Q: What does r2SCAN give for Ca2Au3InAl4 (P-4m2, no. 115)?
A: The unscreened plasma energy of free electrons is 5.60 eV, the least unscreened plasma energy over polarisations is 4.60 eV, the lowest plasmon is 12.63 eV, the plasmonic quality −ε1/ε2 at 633 nm is 0.60, the sunlight absorbed by an opaque piece is 34 % and the daylight through a 10 nm film is 32 %.

Task: estimate the r2SCAN result for FeNiZn2 (P4/mmm, no. 123).
Answer: unscreened plasma energy of free electrons 5.76 eV, least unscreened plasma energy over polarisations 5.38 eV, lowest plasmon 14.23 eV, plasmonic quality −ε1/ε2 at 633 nm 0.09, sunlight absorbed by an opaque piece 39 % and daylight through a 10 nm film 28 %